- lithium iron arsenide (space group P4/nmm): WC density of states within about 0.4 eV of the Fermi level 0.662 states/eV per atom, spin polarisation near the Fermi level -25.14 %, largest spin moment on one atom 0.313 μB
- Na2PS3(110) (space group C2/m), 16.7 Å thick film: DFT-PBE electron affinity 2.16 eV